DFT results

crystal & system & method & remark & E_max of the proposed path vs. gas-phase reactant [eV] \\
\hline
MoBr4* → MoBr3* + Br* on Mo(110) precovered with 5.3 Br/nm² & A = 1.12 nm² & RPBE//rev-vdW-DF2 & the barrier may be too high, as the path starts above the reactants' lowest state; no saddle, and the path may rise further & -0.17 \\